Calculated properties

crystal  symmetry  system  theory  remark  substitutional energy [eV]
Ba2V3O9  P21  Ge substituting for O (site 7 of 9), 1 in 18  PBEsol  -  5.71
1T-titanium diselenide  P-3m1, no. 164  Si on the Se site, substitution level 1/18  MS-PBEl  doubtful: it includes the strain energy of another functional's geometry  3.52
AuSrBa2  P4/mmm, no. 123  Ca on the Ba site, substitution level 1/16  AM05  doubtful: it includes the strain energy of another functional's geometry  0.05
NiAs-type aluminum phosphide  -  S on the P site, substitution level 1/24  r²SCAN  -  -1.31
AuSr2  I4/mcm, no. 140  Li on the Au site, substitution level 1/8  HSE06  doubtful: it includes the strain energy of another functional's geometry  1.48
gurimite (barium orthovanadate)  -  Y on the vanadium site, substitution level 1/4  vdW-DF  doubtful: it includes the strain energy of another functional's geometry  4.20
AlIn2Sc3N6  P-3m1, no. 164  C on the N site (site 3 of 3), substitution level 1/18  PBEsol  -  3.81
Ir2Ti3Si3  Cmcm, no. 63  Ag on the Ir site, substitution level 1/12  SevenNet-0 (machine-learned potential)  -  2.28
montroydite (mercuric oxide)  -  Bi on the Hg site, substitution level 1/16  PET-OMat-S (machine-learned potential)  doubtful: it includes the strain energy of another functional's geometry  -1.18
Ca3Mg7Zn2  R-3m  Ag substituting for Zn, 1 in 8  LDA  doubtful: it includes the strain energy of another functional's geometry  -0.45
PdZrSi  P31m, no. 157  Ga on the Si site (next to 6 Pd and 3 Zr), substitution level 1/9  SevenNet-0 (machine-learned potential)  -  0.55
GeBi4STe6  P-3m1, no. 164  Sn on the Bi site (next to 6 Te), substitution level 1/12  r²SCAN  doubtful: it includes the strain energy of another functional's geometry  0.26
Sn2Pb3MgTe6  P-1, no. 2  S on the Te site (next to 3 Pb and 3 Sn), substitution level 1/18  HSE06  -  -0.03
A15 Mo3Al  Pm-3n  Li substituting for Mo, 1 in 24  PBEsol  -  2.07
zinc-blende gallium nitride  F-43m, no. 216  Ru on the Ga site, substitution level 1/16  PBEsol  -  4.75
ordered Sn0.2Si0.8  Cm, no. 8  Ge on the Si site (site 2 of 5), substitution level 1/24  HSE06  doubtful: it includes the strain energy of another functional's geometry  0.01
ZnAs2  P21/c  Pt substituting for Zn (site 2 of 2), 1 in 8  LDA  doubtful: it includes the strain energy of another functional's geometry  0.86
HgBeS2  R3m, no. 160  Al on the Hg site, substitution level 1/13  PET-OMAD-S+D3(BJ) (machine-learned potential)  -  -2.53
Ti3MgC  Pm-3m, no. 221  Pb on the Mg site, substitution level 1/7  HSE06  -  -1.07
La9In3N2  P-3m1  S substituting for N, 1 in 4  SevenNet-0 (machine-learned potential)  -  -0.09
ordered In0.5Al0.5As0.75Sb0.25  P3m1, no. 156  Ge on the Sb site, substitution level 1/4  PBEsol  -  0.68
Y6SbP2S3  P-1  C substituting for S (site 2 of 2), 1 in 9  PET-OMAD-S (machine-learned potential)  -  3.86
NaO3Cl  P213, no. 198  Li on the Na site, substitution level 1/8  r²SCAN  -  0.13
AlB2-type manganese diboride  P6/mmm, no. 191  Mg on the Mn site, substitution level 1/8  HSE06  -  0.69